AuInSn₂ intermetallic (P4mm)
functional: PET-OMAD-S (machine-learned potential)
formation energy from the elements: -0.06 eV per atom

TiHfCN (P4/mmm), +2% biaxial strain in the (001) plane, other dimensions held
functional: GGA-PBEsol
lowest Γ-point phonon frequency excluding acoustic modes (imaginary reported as negative): 215.2 cm⁻¹

NaSbO₃ (Cmcm)
functional: GGA-PBEsol
calculated band gap Eg: 0.99 eV
expt.: NaSbO3 (ilmenite, R-3): band gap = 3.6 eV

B1 LaN
functional: r2SCAN+D3(BJ)
calculated band gap Eg: 0.17 eV

tetragonal Ta₅Si₃, +1.6% biaxial strain in the (001) plane, other dimensions held
functional: PET-OMat-S (machine-learned potential)
elastic strain energy: 12.43 meV atom⁻¹
average in-plane stress (tensile positive): 7.596 GPa

PtPdSi₂ (platinum palladium silicide) (Pmn2₁)
functional: PET-MAD-S 1.6 (machine-learned potential)
ΔE vs. P21/m order: -3.474 meV atom⁻¹

MnAl intermetallic (Pm-3m), on the lattice of MnRh
functional: GGA-PBEsol
total magnetic moment per atom: 0.98 Bohr magnetons per atom

SnF2 (Fm-3m), on the lattice of PbF2
functional: GGA-PBEsol
calculated band gap Eg: 3.19 eV

SnGeS2Se2 (Pm), +2.4% uniaxial strain along [001]
functional: DFT-LDA
lowest Γ-point phonon frequency excluding acoustic modes (imaginary reported as negative): 75.18 cm⁻¹

Sn2GeSi (P-4m2), +1% uniaxial strain along [110], other dimensions held
functional: WC
calculated band gap Eg: 0.00 eV

ordered Sn₀.₅Ge₀.₅O₂ (Cmmm), +3% uniaxial strain along [100]
functional: PET-MAD-S 1.6 (machine-learned potential)
average volume per atom: 10.9 Å3/atom

Sn2S3Se, sheet
functional: MS2
remark: doubtful
electron affinity (EA): 4.94 eV

InGaPSb (P3m1), at 6 GPa
functional: GGA-PBE
remark: without LO-TO splitting
ω_max(Γ): 364 cm⁻¹

Hf3SnO8 (P-43m)
functional: r²SCAN
lowest Γ-point phonon frequency excluding acoustic modes (imaginary reported as negative): 111.9 cm⁻¹
mean electronic dielectric constant ε∞: 4.729
zero-frequency electronic refractive index (directional average): 2.175
signed birefringence (nε − nω): 0.000

GaY₃N₄ (gallium yttrium nitride) (P-43m)
functional: r2SCANh
calculated band gap Eg: 1.46 eV

beta-GaNi
functional: PET-MAD-S 1.6 (machine-learned potential)
remark: without LO-TO splitting
ω_max(Γ): 213 cm⁻¹